Computed values

* orthorhombic In2GaPAs2 (space group Immm), external pressure of 4 GPa: r2SCAN density of states within about 0.2 eV of the Fermi level 0.480 states/eV per atom